Calculated properties

HSE06 on r2SCAN geometries run on amorphous oxide with a metal composition of In:Ga:Zn = 1:2:1, O atom (bonded to 2 Ga and 1 Zn; 3.85 Å from the defect) at interstitial H (charge -1; as H on metal; nearest metals Zn at 1.5 Å, Ga at 2.1 Å, In at 3.3 Å, Zn at 3.4 Å and Ga at 3.5 Å) (remark: such values missed their lab check; a learned potential made the glass; usually not the lowest form at this charge; includes a lasting rearrangement of the glass) finished: ¹⁷O quadrupolar coupling constant C_Q = 6.27 MHz